DFT results

| crystal | case | functional | remark | s-projected atomic spin population (PAW sphere) [electrons] | atomic p spin population (PAW sphere) [electrons] | d spin density integrated over the atom's PAW sphere [electrons] |
|---|---|---|---|---|---|---|
| amorphous InGaZnO4 (cooled at 270 K/ps) | In atom (neighbours O at 2.05, 2.06, 2.12, 2.27 and 2.33 Å; nearest metal In at 3.28 Å; 6.58 Å from the defect) at an O vacancy holding one H (charge 0; as H on metal; the missing O was bonded to 2 In and 1 Zn; nearest metals In at 2.0 Å, Zn at 2.1 Å, In at 2.6 Å, Ga at 3.2 Å and Ga at 3.3 Å) | HSE06 on r2SCAN geometries | a learned potential made the glass; it may ionize in a larger cell; this form is never the stable one in HSE06 | 0.011 | 0.004 | 0.000 |